{"formula": "Pb₂ZrSnO₆", "sg": "Amm2, #38", "xc": "r²SCAN", "volume [Å³ per atom]": 14.2}
{"formula": "HfZrN₂", "sg": "P6̄m2, #187", "case": "+1.6% biaxial strain in the (0001) plane", "xc": "PET-OMAD-S (machine-learned potential)", "volume [Å³ per atom]": 11.8}